First-principles data

| formula | case | method | remark | result |
|---|---|---|---|---|
| the aqueous cleavage of the Ge-Ge bond of GeH2(GeH3)-GeH3 (a cluster model of germanium) by acid hydrolysis with H3O⁺ | 3 further explicit waters, etchant at 1 mol/L, direct path with no adduct | ωB97M-V/SMD//B3LYP-D4 | this method missed its lab check; the change with temperature is unreliable; ωB97M-V's barriers for Ge and SiGe are far above those from measured etch rates | largest free energy barrier at 80 °C measured from the reactants or any preceding minimum 203.2 kJ/mol; log₁₀(k$_{TST}$/s⁻¹) per bond (80 °C, [etchant] = 1 M) -17.2; largest free energy barrier at 160 °C measured from the reactants or any preceding minimum 218.2 kJ/mol; log₁₀(k$_{TST}$/s⁻¹) per bond (160 °C, [etchant] = 1 M) -13.4 |
| the aqueous oxidation of the Si-H bond of Si(OSiH3)2(SiH3)-H (a cluster model of silicon's native oxide) by H2O2 | 3 further explicit waters, etchant at 1 mol/L, multistep oxidation | ωB97M-V/SMD//B3LYP-D4 | this method missed its lab check; the change with temperature is unreliable | largest free energy barrier at 80 °C measured from the reactants or any preceding minimum 128.8 kJ/mol; log₁₀(k$_{TST}$/s⁻¹) per bond (80 °C, [etchant] = 1 M) -6.2 |
| aqueous-phase reaction of HF$_2$⁻/NH$_4$⁺ with the low-k OSG model cluster Si(OSiH$_3$)$_2$(CH$_3$)–OSiH$_3$ that breaks the Si–O bond | 3 further explicit waters, etchant at 1 mol/L, its parts already together, associative path | ωB97M-V/SMD//B3LYP-D4 | this method missed its lab check; the change with temperature is unreliable | largest free energy barrier at 80 °C measured from the reactants or any preceding minimum 76.3 kJ/mol; log10 of the pseudo-first-order Eyring rate constant per bond in s⁻¹ at 80 °C and 1 mol/L preassociated etchant 1.6 |
| the aqueous cleavage of the Si-O bond of Si(OH)3-OTi(OH)3 (a cluster model of a silicate of Ti) by HF with H3O⁺ | 3 further explicit waters, etchant at 1 mol/L, its parts already together, associative path | ωB97M-V/SMD//B3LYP-D4 | this method missed its lab check; the change with temperature is unreliable; the metal has fewer neighbors than in many solids, so may react far more easily than its film; the metal may hold too few waters; forms with a further bridge, which can be much lower, were left out | largest free energy barrier at 80 °C measured from the reactants or any preceding minimum 54.9 kJ/mol; log10 of the pseudo-first-order Eyring rate constant per bond in s⁻¹ at 80 °C and 1 mol/L preassociated etchant 4.7 |
| aqueous Si(OH)$_3$-F + H2O reaction (Si–F cleavage assisted by NH$_3$) | 3 further explicit waters, etchant at 1 mol/L, associative path | ωB97M-V/SMD//B3LYP-D4 | this method missed its lab check; the change with temperature is unreliable | largest free energy barrier at 80 °C measured from the reactants or any preceding minimum 47.8 kJ/mol; log₁₀(k$_{TST}$/s⁻¹) per bond (80 °C, [etchant] = 1 M) 5.8 |
| aqueous cleavage of the Si-P bond of SiH2(OH)-PH2 (a cluster model of phosphorus-doped silicon) by HF | 3 further explicit waters, etchant at 1 mol/L, associative path | ωB97M-V/SMD//B3LYP-D4 | this method missed its lab check; the change with temperature is unreliable | largest free energy barrier at 80 °C measured from the reactants or any preceding minimum 64.4 kJ/mol; log₁₀(k$_{TST}$/s⁻¹) per bond (80 °C, [etchant] = 1 M) 3.3 |
| aqueous cleavage of the Si-N bond of Si(NH2)2-NH in the ring Si(NH2)2NH(SiH2NH) (a cluster model of silicon nitride) by HF with H3O⁺ | 3 further explicit waters, etchant at 1 mol/L, its parts already together, associative path | ωB97M-V/SMD//B3LYP-D4 | this method missed its lab check; the change with temperature is unreliable; ωB97M-V's Si-N barriers are far below those from measured etch rates | largest free energy barrier at 80 °C measured from the reactants or any preceding minimum 13.8 kJ/mol; log10 of the pseudo-first-order Eyring rate constant per bond in s⁻¹ at 80 °C and 1 mol/L preassociated etchant 10.8 |
| Si-H oxidation step for SiGe in aqueous PAA (peracetic acid) modeled with the Si(GeH$_3$)(SiH$_3$)$_2$-H cluster | 3 further explicit waters, etchant at 1 mol/L, one-step oxidation | ωB97M-V/SMD//B3LYP-D4 | this method missed its lab check; the change with temperature is unreliable; B3LYP-D4 and ωB97M-V disagree, so the saddle may be misplaced; probably too high, as this functional overestimates saddles with a long O-O bond | largest free energy barrier at 80 °C measured from the reactants or any preceding minimum 153.8 kJ/mol; log₁₀(k$_{TST}$/s⁻¹) per bond (80 °C, [etchant] = 1 M) -9.9 |